LaPtInO6 in P312 | rev-vdW-DF2 | DOS within ~0.2 eV of E<sub>F</sub>: 0.821 states/eV per atom
YAgAl in P-62m | r²SCAN | DOS within ~0.2 eV of E<sub>F</sub>: 0.569 states/eV per atom | energy per atom referenced to the Imm2 structure: 25.24 meV atom⁻¹
Sc<sub>2</sub>V<sub>2</sub>SiGe in I4mm | LDA | DOS within ~0.2 eV of E<sub>F</sub>: 1.190 states/eV per atom
PdSn<sub>4</sub> in Ccce, +1% biaxial strain in the (001) plane | LDA (remark: doubtful) | DOS within ~0.2 eV of E<sub>F</sub>: 0.411 states/eV per atom
Au<sub>4</sub>Ga<sub>3</sub>Sb in I4/mmm | PBEsol | DOS within ~0.2 eV of E<sub>F</sub>: 0.403 states/eV per atom
Hf<sub>2</sub>NbGa in Cmcm, on the lattice of Hf2NbAl | r2SCAN+SOC | DOS within ~0.2 eV of E<sub>F</sub>: 0.813 states/eV per atom
TiNi4Al5 in P4/mmm, -1% biaxial strain in the (001) plane | TM | DOS within ~0.2 eV of E<sub>F</sub>: 0.504 states/eV per atom
Ti<sub>4</sub>NiGaN<sub>2</sub> in P-6m2, -1.5% uniaxial strain along [1-100], other dimensions held | PBEsol | DOS within ~0.2 eV of E<sub>F</sub>: 0.694 states/eV per atom | strain energy E<sub>s</sub>: 2.943 meV atom⁻¹ | uniaxial stress σ (positive in tension): -4.929 GPa